Within HSE06 on r2SCAN geometries, MgZnO$_2$, Pmc2₁ phase, with 6.25% of Mg replaced by Mo (1.3 × 10^21 cm^-3) (ordered alloy, periodic array of neutral dopants, at the undoped r2SCAN lattice, site symmetry 1, no spin-orbit coupling) (remark: this method missed its lab check; another form is close in energy, and other methods may prefer it) is found to have a computed ΔE$_g$ (undoped host, same electron density, jellium background) of -0.164 eV, an absorption-edge blueshift for the pristine host with as many added electrons and a uniform compensating background of 0.994 eV, an electron optical effective mass (undoped host, same electron concentration, jellium background) of 0.473 m₀ and a bare plasma energy of the jellium-doped host at the same electron density of 1.96 eV.
rutile GeO$_2$ (P42/mnm) with a 2.08% F fraction on the O sublattice (1.5×10²¹ cm⁻³) (non-SOC calculation, ordered array of neutral impurities, host at its undoped r2SCAN lattice constants) was studied in DFT-r2SCAN (remark: the same calculation in HSE06 missed its lab check), where its computed ΔE$_g$ (undoped host, same electron density, jellium background) equals 0.002 eV, its absorption-edge blueshift for the pristine host with as many added electrons and a uniform compensating background equals 1.526 eV, its electron optical effective mass (undoped host, same electron concentration, jellium background) equals 0.491 m₀ and its bare plasma energy of the jellium-doped host at the same electron density equals 2.05 eV.
Within TASK on r2SCAN geometries, Al-doped ZnSe (F-43m, 6.9×10²⁰ cm⁻³, 3.12% of Zn sites substituted) (non-SOC calculation, ordered array of neutral impurities, host at its undoped r2SCAN lattice constants) (remark: the same calculation in HSE06 missed its lab check) is found to have a computed ΔE$_g$ (undoped host, same electron density, jellium background) of -0.043 eV.
Within DFT-r2SCAN, Ge-doped AlSb (F-43m, 2.7×10²⁰ cm⁻³, 1.56% of Sb sites substituted) (periodically repeated neutral impurity, at the pure host's r2SCAN+rVV10 lattice constants, SOC not included) (remark: the same calculation in HSE06 missed its lab check) is found to have a computed band gap change of the undoped host at the same hole concentration in a jellium background of 0.009 eV, a hole optical mass in the jellium-doped pure host at equal carrier density of 0.401 m₀ and a bare plasma frequency ω$_p$ of the pristine host at equal hole density in a uniform neutralising background of 0.959 eV.
heavily Te-doped InN (P6₃mc) at a doping level of 4.5×10²⁰ cm⁻³ (1.39% of N replaced) (non-SOC calculation, ordered array of neutral impurities, host at its undoped r2SCAN lattice constants) was studied in TASK on r2SCAN geometries (remark: the same calculation in HSE06 missed its lab check), where its computed ΔE$_g$ (undoped host, same electron density, jellium background) equals -0.024 eV, its absorption-edge blueshift for the pristine host with as many added electrons and a uniform compensating background equals 1.263 eV, its electron optical effective mass (undoped host, same electron concentration, jellium background) equals 0.307 m₀ and its bare plasma energy of the jellium-doped host at the same electron density equals 1.41 eV.
the F-43m phase of AlSb with Be-for-Al substitution at 6.25% of the Al positions (doping level 1.1×10²¹ cm⁻³) (periodically repeated neutral impurity, at the pure host's r2SCAN+rVV10 lattice constants, SOC not included) was studied in DFT-r2SCAN (remark: the same calculation in HSE06 missed its lab check), where its computed band gap change of the undoped host at the same hole concentration in a jellium background equals 0.034 eV, its hole optical mass in the jellium-doped pure host at equal carrier density equals 0.446 m₀ and its bare plasma frequency ω$_p$ of the pristine host at equal hole density in a uniform neutralising background equals 1.82 eV.
Within HSE06 on r2SCAN geometries, the F-43m phase of AlAs with Zn-for-Al substitution at 6.25% of the Al positions (doping level 1.4×10²¹ cm⁻³) (non-SOC calculation, ordered array of neutral impurities, host at its undoped r2SCAN lattice constants) (remark: this method missed its lab check) is found to have a computed band gap change of the undoped host at the same hole concentration in a jellium background of 0.020 eV, a hole optical mass in the jellium-doped pure host at equal carrier density of 0.554 m₀ and a bare plasma frequency ω$_p$ of the pristine host at equal hole density in a uniform neutralising background of 1.84 eV.
AlP (F-43m) with Zn on 1.56% of the Al sites (3.8×10²⁰ cm⁻³) (periodic array of neutral dopants, at the undoped r2SCAN lattice, no spin-orbit coupling) was studied in TASK on r2SCAN geometries (remark: the same calculation in HSE06 missed its lab check), where its computed band gap change of the undoped host at the same hole concentration in a jellium background equals 0.015 eV, its hole optical mass in the jellium-doped pure host at equal carrier density equals 0.619 m₀ and its bare plasma frequency ω$_p$ of the pristine host at equal hole density in a uniform neutralising background equals 0.920 eV.
Within DFT-r2SCAN, Be-doped InSb (F-43m, 4.5×10²⁰ cm⁻³, 3.12% of In sites substituted) (periodically repeated neutral impurity, at the pure host's r2SCAN+rVV10 lattice constants, SOC not included) (remark: the same calculation in HSE06 missed its lab check) is found to have a computed band gap change of the undoped host at the same hole concentration in a jellium background of 0.004 eV, an absorption-edge upshift ΔE (undoped host + jellium, same hole concentration p) of 0.407 eV, a hole optical mass in the jellium-doped pure host at equal carrier density of 0.377 m₀ and a bare plasma frequency ω$_p$ of the pristine host at equal hole density in a uniform neutralising background of 1.28 eV.
heavily Cd-doped GaAlAs$_2$ (P-4m2) with 6.25% substitution on the Al sublattice (6.8×10²⁰ cm⁻³) (non-SOC calculation, ordered alloy host at its undoped r2SCAN lattice constants, periodic neutral impurity array) was studied in LAK on r2SCAN geometries (remark: the same calculation in HSE06 missed its lab check), where its computed band gap change of the undoped host at the same hole concentration in a jellium background equals 0.009 eV, its absorption-edge upshift ΔE (undoped host + jellium, same hole concentration p) equals 0.226 eV, its hole optical mass in the jellium-doped pure host at equal carrier density equals 0.500 m₀ and its bare plasma frequency ω$_p$ of the pristine host at equal hole density in a uniform neutralising background equals 1.37 eV.
α-Ga2O3 (R-3c) with Ta on 3.12% of the Ga sites (1.3×10²¹ cm⁻³) (periodic array of neutral dopants, at the undoped r2SCAN lattice, site symmetry 1, no spin-orbit coupling) was studied in DFT-r2SCAN (remark: the same calculation in HSE06 missed its lab check; another form is close in energy, and other methods may prefer it), where its computed ΔE$_g$ (undoped host, same electron density, jellium background) equals -0.018 eV, its electron optical effective mass (undoped host, same electron concentration, jellium background) equals 0.437 m₀ and its bare plasma energy of the jellium-doped host at the same electron density equals 2.02 eV.
Within LAK on r2SCAN geometries, InAlP$_2$ (space group P-4m2) with 12.5% of the In atoms replaced by Zn (1.4×10²¹ cm⁻³) (non-SOC calculation, ordered alloy host at its undoped r2SCAN lattice constants, periodic neutral impurity array) (remark: the same calculation in HSE06 missed its lab check) is found to have a computed band gap change of the undoped host at the same hole concentration in a jellium background of 0.048 eV, a hole optical mass in the jellium-doped pure host at equal carrier density of 0.740 m₀ and a bare plasma frequency ω$_p$ of the pristine host at equal hole density in a uniform neutralising background of 1.59 eV.
Within TASK on r2SCAN geometries, substitutionally Ga-doped Zn$_2$SnO$_4$ (P$_{4122}$) (6.25% of Zn sites, 1.5×10²¹ cm⁻³) (ordered array of neutral impurities, 6 nearest-neighbor O, pure host's r2SCAN lattice, local symmetry 2, spin-orbit coupling neglected) (remark: the same calculation in HSE06 missed its lab check; another form is close in energy, and other methods may prefer it) is found to have a computed ΔE$_g$ (undoped host, same electron density, jellium background) of -0.055 eV, an absorption-edge blueshift for the pristine host with as many added electrons and a uniform compensating background of 1.244 eV, an electron optical effective mass (undoped host, same electron concentration, jellium background) of 0.481 m₀ and a bare plasma energy of the jellium-doped host at the same electron density of 2.10 eV.